According to r2SCAN with HSE06 band edges, a Sb-on-Zr substitution in ordered Hf0.5Zr0.5O2 in P2_1, No. 4 (alloy with an ordered atomic arrangement) (remark: this method missed its lab check) has a highest stable charge of 1 e and a lowest stable charge of -1 e.

At the DD-RSH-CAM level, Cl on O's site in rutile SnO2 in P42/mnm (remark: a further charge may be stable; this method missed its lab check) shows a highest stable charge of 1 e and a lowest stable charge of 0.00 e.

According to HSE06, a substitutional Ta atom in diamond cubic Si has a highest stable charge of 1 e and a lowest stable charge of -1 e.

According to HSE06, a Se-on-O substitution in rutile TiO2 (remark: a further charge may be stable) has a highest stable charge of 6 e and a lowest stable charge of 0.00 e.

At the DD-RSH-CAM level, a Ru-on-Si substitution in 4H-SiC (Wyckoff 2b site, 4-fold coordinated by C, mean neighbour distance 1.89 Å) (remark: a charge may not be stable) shows a highest stable charge of 2 e.

According to DD-RSH-CAM, a Cl-on-O substitution in LiNbO3-type LiTaO3 (remark: a further charge may be stable; this method missed its lab check) has a highest stable charge of 1 e and a lowest stable charge of 0.00 e.

At the HSE06 level, the Zn interstitial in WO3 in P2_1/c, No. 14 (remark: a lower state may be missing; a further charge may be stable; this method missed its lab check) shows a highest stable charge of 2 e and a lowest stable charge of 0.00 e.

According to DD-RSH-CAM, the Al interstitial in zinc-blende Ge0.5Si0.5 (remark: a lower state may be missing; this method missed its lab check) has a highest stable charge of 1 e and a lowest stable charge of 0.00 e.

At the r2SCAN+rVV10 with HSE06 band edges level, a Bi-on-Se substitution in 2H-WSe2 in P6_3/mmc, No. 194 (remark: this method missed its lab check) shows a highest stable charge of 0.00 e and a lowest stable charge of -1 e.

According to r2SCAN with HSE06 band edges, an In-on-Hf substitution in monoclinic HfO2 in P2_1/c, No. 14 (remark: this method missed its lab check) has a highest stable charge of 1 e and a lowest stable charge of -1 e.

At the r2SCAN with HSE06 band edges level, the Na interstitial in Al7BN8 in Cm, No. 8 (alloy with an ordered atomic arrangement) (remark: a lower state may be missing; the carriers may be the host's own; a further charge may be stable) shows a highest stable charge of 1 e and a lowest stable charge of 0.00 e.

At the DD-RSH-CAM level, La on W's site in 2H-WS2 in P63/mmc (remark: this method missed its lab check) shows a highest stable charge of 0.00 e.

At the HSE06 level, the C interstitial in FeSi-type RuSi (remark: a lower state may be missing; a further charge may be stable; a charge may not be stable; this method missed its lab check) shows a highest stable charge of 2 e and a lowest stable charge of 0.00 e.

At the HSE06 level, Sn on Se's site in As2Se3 in C2/m (on the 4i site with 3 As neighbours at a mean 2.64 Å) (remark: a further charge may be stable; this method missed its lab check) shows a highest stable charge of 0.00 e and a lowest stable charge of -2 e.

According to r2SCAN with HSE06 band edges, a Cu-on-Si substitution in ordered Ge0.25Si0.75 in P-4m2, No. 115 (at the 2g position of the ordered alloy, a site surrounded by 2 Si and 2 Ge atoms at 2.38 Å on average) (remark: this method missed its lab check) has a highest stable charge of 0.00 e.

According to r2SCAN+rVV10 with HSE06 band edges, a Cr-on-Ge substitution in α-GeTe in R3m, No. 160 (remark: a charge may not be stable; this method missed its lab check) has a highest stable charge of 1 e.

According to r2SCAN+rVV10 with HSE06 band edges, interstitial B in In3AlAs4 in P-43m (an ordered alloy) (remark: a charge may not be stable; a lower state may be missing) has a highest stable charge of 3 e.

At the r2SCAN with HSE06 band edges level, a substitutional La atom in cubic diamond (C) (remark: a charge may not be stable; this method missed its lab check) shows a highest stable charge of 2 e.

At the HSE06 level, interstitial C in h-BN in P63/mmc (remark: a lower state may be missing; this method missed its lab check) shows a highest stable charge of 2 e and a lowest stable charge of -2 e.

At the HSE06 level, interstitial Cr in α-SnO in P4/nmm (remark: a lower state may be missing; this method missed its lab check) shows a highest stable charge of 1 e and a lowest stable charge of 0.00 e.

According to DD-RSH-CAM, Hf on Mo's site in 2H-MoS2 in P63/mmc has a highest stable charge of 0.00 e and a lowest stable charge of -2 e.

At the HSE06 level, the Cu interstitial in GaSb-I (remark: a lower state may be missing; this method missed its lab check) shows a highest stable charge of 1 e.

According to DD-RSH-CAM, a Rh-on-Mg substitution in MgO in Fm-3m, No. 225 (remark: the carriers may be the host's own; a charge may not be stable) has a highest stable charge of 3 e.

According to r2SCAN with HSE06 band edges, an Ag-on-Zr substitution in monoclinic ZrO2 in P2_1/c, No. 14 has a highest stable charge of 1 e and a lowest stable charge of -3 e.

According to HSE06, a S-on-As substitution in zinc-blende InAs in F-43m, No. 216 (remark: a further charge may be stable; this method missed its lab check) has a highest stable charge of 1 e and a lowest stable charge of 0.00 e.

At the r2SCAN with HSE06 band edges level, the H interstitial in β-MoSi2 in P6_222, No. 180 (remark: this method missed its lab check) shows a highest stable charge of 1 e and a lowest stable charge of 0.00 e.

At the HSE06 level, the Co interstitial in zinc-blende AlAs in F-43m, No. 216 (remark: a lower state may be missing; this method missed its lab check) shows a highest stable charge of 1 e and a lowest stable charge of 0.00 e.

According to DD-RSH-CAM, a F-on-Sb substitution in zinc-blende AlSb has a highest stable charge of 2 e and a lowest stable charge of -2 e.

According to r2SCAN with HSE06 band edges, interstitial W in CaF2 in Fm-3m (remark: a lower state may be missing; the guest may have taken a host atom's site; a further charge may be stable; the carriers may be the host's own; a charge may not be stable) has a highest stable charge of 5 e.

According to HSE06, a Cl-on-O substitution in YAG (Y3Al5O12) (remark: a lower state may be missing; a further charge may be stable; this method missed its lab check) has a highest stable charge of 1 e.

According to HSE06, a Hf-on-Ge substitution in cristobalite-like GeSe2 in I-42d, No. 122 (remark: a further charge may be stable) has a highest stable charge of 0.00 e and a lowest stable charge of -2 e.

At the DD-RSH-CAM level, B on Ga's site in ZnInGaO4 in R3m (remark: the carriers may be the host's own; a charge may not be stable) shows a highest stable charge of 2 e.